| compound | system | functional | remark | result |
|---|---|---|---|---|
| hydroxylated m-HfO2(-111) with terminal and bridging OH coverages of 2.3 and 2.3 nm⁻² | C atom (in C5H5Ru; bonded to H, 2 C and Ru; one of 5 alike) of the adsorbed product of the step O-H* + RuCp2 → O-Ru(C5H5)* + CpH, coverage 0.76 per nm² | r²SCAN ΔSCF on r²SCAN+rVV10 geometries | its lab check passed, but had no case like this; the product may have lower forms | core-level C 1s binding energy (from the vacuum level of the adsorbate-free surface, calibrated to one measured line) 290.00 eV |
| bare W(110) surface | C atom (in CO; bonded to O, and to 4 W of the surface) of reacted CO2 (split into CO (on W) and O (on W)), coverage 0.88 per nm² | RPBE ΔSCF on r²SCAN+rVV10 geometries | its lab check passed, but had no case like this; other products may be lower | core-level C 1s binding energy (from the Fermi level, calibrated to one measured line) 284.70 eV |
| Ru(0001) slab with an ordered (2×2) overlayer of O adatoms in threefold hcp positions (¼ monolayer) | C atom (in C9H9O3Ru; bonded to O and Ru, and to 3 Ru of the surface; one of 2 alike) of the adsorbed product of the step Ru(dmbd)(CO)3 → C9H9O3Ru* + H* (Ru(dmbd)(CO)3 dissociates at a C-H bond of one of the diene's methyls; dmbd = 2,3-dimethylbutadiene), coverage 0.99 per nm² | RPBE ΔSCF on r²SCAN+rVV10 geometries | its lab check passed, but had no case like this; the product may have lower forms | core-level C 1s binding energy (from the Fermi level, calibrated to one measured line) 285.49 eV |
| hydrogen-passivated Si(100)-2×1 surface with a single H on every dimer atom | C atom (in C5H6F3O2; bonded to 3 F and C) of reacted trifluoroacetylacetone (enol) (turned into C5H6F3O2 (with H from the slab, on Si)), coverage 0.85 per nm² | r²SCAN ΔSCF on r²SCAN+rVV10 geometries | its lab check passed, but had no case like this; other products may be lower | core-level C 1s binding energy (from the vacuum level of the adsorbate-free surface, calibrated to one measured line) 296.65 eV |
| amorphous Al2O3 bearing 7.2 OH groups per square nanometer | C atom (bonded to 3 H and N; C-N 1.46 Å) of intact adsorbed Mo(NMe2)4, coverage 0.90 per nm² | r²SCAN ΔSCF on r²SCAN+rVV10 geometries | its lab check passed, but had no case like this; one small patch, and a learned potential made the glass; the surface is metastable, as it has a lower form; at best metastable, as a reacted form is lower | core-level C 1s binding energy (from the vacuum level of the adsorbate-free surface, calibrated to one measured line) 290.09 eV |
| bare RuAl (110) substrate | C atom (bonded to 3 H and O; C-O 1.42 Å; one of 3 alike) of intact adsorbed Ti(OMe)4, coverage 1.00 per nm² | RPBE ΔSCF on r²SCAN+rVV10 geometries | its lab check passed, but had no case like this | core-level C 1s binding energy (from the Fermi level, calibrated to one measured line) 285.87 eV |
| amorphous SiO2 bearing 4.1 OH groups per square nanometer | C atom (in C8H18MoN2; bonded to N and 3 C; C-N 1.45 Å, C-C 1.53 Å) of the adsorbed product of the step O-H* + O-Mo(NtBu)2(NMe2)* → (O)2Mo(NtBu)2* + HNMe2 (earlier: Mo(NtBu)2(NMe2)2 binds at O-H and loses NMe2 as HNMe2), coverage 0.69 per nm² | HSE06 ΔSCF on r²SCAN+rVV10 geometries | its lab check passed, but had no case like this; one small patch, and a learned potential made the glass; the surface is metastable, as it has a lower form; the product may have lower forms | core-level C 1s binding energy (from the vacuum level of the adsorbate-free surface, calibrated to one measured line) 291.30 eV |
| bare Cu(111) surface | C atom (bonded to O and 2 C) of intact adsorbed acetone, coverage 1.14 per nm² | r²SCAN ΔSCF on r²SCAN+rVV10 geometries | - | core-level C 1s binding energy (from the Fermi level, calibrated to one measured line) 286.06 eV |